Simulation summary

| Compound | Symmetry | System | Method | Remark | Result |
|---|---|---|---|---|---|
| (H$_3$O)LiSO$_4$ | Pna2$_1$ | nitrogen-for-oxygen substitution, position 4a, x/a = 0.01, y/b = 0.3, z/c = 0.47 | DFT-HSE06 | - | (+/0) charge transition level above the VBM 2.10 eV; (+/0) charge transition level below the CBM 5.59 eV; (0/-) charge transition level above the VBM 2.13 eV; (0/-) charge transition level below the CBM 5.56 eV |
| Bi2W2O9 | Pbcn | W vacancy | r2SCAN with HSE06 band edges | - | emission FWHM at 300 K for electron capture in charge state -5 0.63 eV |
| CaBi$_2$O$_4$ | C2/c | tin-for-bismuth substitution, 8f site, fractional coordinates 0.08, 0.26, 0.99 | r2SCAN with HSE06 band edges | - | number of unpaired electrons (q = +1) 0.00; number of unpaired electrons (q = 0) 1; number of unpaired electrons (q = -1) 0.00 |
| Mo2C | P-31m | (0001) surface, ending in half a plane of C over 3 Mo | DFT-r2SCAN | - | E$_{surf}$ 3.0 J/m² |
| (110) calcium chromate surface | I4$_1$/amd | outermost layer 2 O, subsurface CaCr, from the bulk band edges | DFT-r2SCAN | - | E$_{vac}$ − E$_{VBM}$ 8.0 eV |
| MnFeO(BO$_3$) | Pnma | (110) facet, outermost layer half a layer of O, subsurface O, from the bulk band edges | r2SCAN+U | - | E$_{vac}$ − E$_{VBM}$ 4.7 eV |
| Pr11Ni4In9 | Cmmm | (100) surface, ending in 2 Pr over Pr | DFT-r2SCAN | - | electron work function 2.8 eV |
| marcasite-type FeP2 | Pnnm | (110) surface, ending in P over P and 2 Fe, from the bulk band edges | DFT-HSE06 | - | electron affinity χ 4.8 eV |
| Cu2CoSnS4 | I-42m | Cu migration by the vacancy mechanism, charge: 1, path: the easiest | HSE06 on a learned potential's paths | - | migration barrier 1.05 eV |
| (211) Mg$_4$P$_6$N$_{12}$Se surface | I-43m | outermost layer half a layer of N, subsurface 2 P, from the bulk band edges | DFT-r2SCAN | - | E$_{vac}$ − E$_{VBM}$ 7.4 eV |
| (100) NaAlGe surface | P4/nmm | outermost layer NaAlGe, subsurface NaAlGe | DFT-r2SCAN | - | electron work function 3.3 eV |
| Zr2CuSi4 | Cmcm | (010) surface, ending in Si over Zr | DFT-r2SCAN | - | Si surface-atom displacement along the outward normal, referenced to the slab center -0.35 angstrom |
| lithium borohydride monoammoniate | Pnma | carbon-for-nitrogen substitution, μ$_i$ fixed by the host's decomposition phases | r2SCAN+rVV10 with HSE06 band edges | - | E$_f$(q = +1, E$_F$ = E$_{VBM}$) -1.40 eV; E$_f$(q = 0, E$_F$ = E$_{VBM}$) 2.31 eV; E$_f$(q = -1, E$_F$ = E$_{VBM}$) 7.49 eV |
| Ca$_4$Ta$_2$O$_9$ | P2$_1$/c | vanadium-for-tantalum substitution, Wyck. 4e, frac. coords [0.17, 0.51, 0.34] | r2SCAN with HSE06 band edges | further charges may be stable | (0/-) charge transition level above the VBM 3.35 eV; (0/-) charge transition level below the CBM 2.23 eV; (-/2-) charge transition level above the VBM 4.24 eV; (-/2-) charge transition level below the CBM 1.34 eV; (2-/3-) charge transition level above the VBM 5.23 eV; (2-/3-) charge transition level below the CBM 0.35 eV |
| Ni$_2$Zn$_3$Si | Fd-3m | neutral zinc-site vacancy, zinc-rich environment | DFT-r2SCAN | - | E$_f$ (unrelaxed) 1.31 eV; total magnetic moment change ΔM 0.0 μ_B |
| indium monotelluride | R3m | indium-site vacancy, position 3a, x/a = 0, y/b = 0, z/c = 0.1 | r2SCAN+rVV10 with HSE06 band edges | further charges may be stable | (0/-) charge transition level above the VBM 0.03 eV; (0/-) charge transition level below the CBM 0.99 eV; (-/2-) charge transition level above the VBM 0.95 eV; (-/2-) charge transition level below the CBM 0.06 eV |